Task: estimate the r2SCAN+rVV10 result for Rb6GeBr8 [R-3].
Answer: electron effective mass m* 3.00 m_e

Task: estimate the r2SCAN+U result for Br9 Cs3 Pu2 Sr1 [#164].
Answer: volume 42.2 Å³ per atom

Task: estimate the r²SCAN result for O11 U2 V2 [#14].
Answer: density-of-states mass of conduction electrons 5.0 m_e, effective DOS Nc (T = 300 K) 2.8e+20 per cm³, energy offset of the second conduction band from the first 0.00 eV, hole effective mass 8.2 m_e, hole density-of-states effective mass 11 m_e and Nv at 300 K 9e+20 per cm³

Q: What does r2SCAN+rVV10 give for Cs2PbZn2Se4 [C2/m]?
A: The hole mass along the b-axis is 0.60 m_e, the hole effective mass at 16° from the c axis is 1.3 m_e and the hole mass 16° off the bc-plane normal is 3.4 m_e.

Task: estimate the r²SCAN result for Hf2Co2In [P4/mbm].
Answer: second-order elastic constant C11 210 GPa, second-order elastic constant C12 99.7 GPa, second-order elastic constant C13 95.4 GPa, second-order elastic constant C33 186 GPa, second-order elastic constant C44 89.0 GPa and second-order elastic constant C66 75.1 GPa

Task: estimate the r²SCAN result for C1 Fe1 Ge1 Sc2 [#123].
Answer: max. atomic-sphere spin moment ms 2.33 Bohr magnetons

Q: What does r²SCAN give for N6 W2 Y3 [#139]?
A: The imaginary part of the dielectric constant due to interband transitions at 0.5 eV is 28, the imaginary part of the dielectric constant due to interband transitions at 0.75 eV is 23, the imaginary part of the dielectric constant due to interband transitions at 1 eV is 15, the imaginary part of the dielectric constant due to interband transitions at 1.25 eV is 8.7, the imaginary part of the dielectric constant due to interband transitions at 1.5 eV is 6.6 and the imaginary part of the dielectric constant due to interband transitions at 2 eV is 3.2.

Q: What does r2SCAN+rVV10 give for Ge1 Rb1 S4 Y1 [#11]?
A: The volume is 25.8 Å³ per atom.

Task: estimate the r²SCAN result for Ga3 Ge4 La2 [#64].
Answer: EFG Vzz (La) 1.97 ×10²¹ V/m², asymmetry parameter of the electric field gradient at La 0.46, size of the La NMR quadrupolar coupling CQ 9.82 MHz and highest-frequency La NQR line 2.06 MHz

Q: What does r²SCAN give for Ge13 Mn1 P1 Si17 [#6]?
A: The EFG Vzz (Mn) is 9.64 ×10²¹ V/m², the asymmetry parameter of the electric field gradient at Mn is 0.23, the size of the Mn NMR quadrupolar coupling CQ is 76.9 MHz, the highest-frequency Mn NQR line is 22.8 MHz, the EFG Vzz (P) is -6.90 ×10²¹ V/m² and the asymmetry parameter of the electric field gradient at P is 0.99.

Q: What does r²SCAN give for Al2 Au9 Sr1 [#141]?
A: The partial DOS of Sr 4d states at EF per eV and Sr atom is 0.46, the partial DOS of Au 5d states at EF per eV and Au atom is 0.099 and the partial DOS of Al 3p states at EF per eV and Al atom is 0.51.

Q: What does r²SCAN give for Ti2RuAl3 [P63/mmc]?
A: The bare Drude plasma energy is 2.69 eV, the minimum principal-axis bare plasma energy ħω_p,min is 1.87 eV, the energy of the lowest plasmon mode is 18.23 eV, the Q_LSP (−ε′/ε″) at 633 nm is 0.22, the solar absorptivity of the opaque material is 42 % and the visible light transmittance of a 10 nm film is 23 %.

Q: What does HSE give for Hf3 Nb1 Se8 [#166]?
A: The magnitude of the largest Nb magnetic moment within atomic spheres is 0.28 Bohr magnetons.

Task: estimate the r²SCAN result for C1 La2 Ni1 Pd1 [#123].
Answer: ħω_p 3.71 eV, root mean square (RMS) electron velocity on the Fermi surface 4.98 ×10⁵ m/s, product of electrical resistivity ρ and carrier mean free path λ 18.5 ×10⁻¹⁶ Ω m², lowest Drude plasma frequency 3.16 eV, ωp,max 4.63 eV and resistivity scaling figure of merit ρλ for the best axis 11.7 ×10⁻¹⁶ Ω m²

Task: estimate the r²SCAN result for Ca2 P2 Zn1 [#36].
Answer: hole effective mass along [100] 0.27 m_e, hole mass along the b-axis 0.89 m_e and m*h,∥c 1.4 m_e

Q: What does r2SCAN+U give for Mg2Ni(SeO3)2Cl2 [C2/m]?
A: The calculated Eg (direct) is 3.20 eV.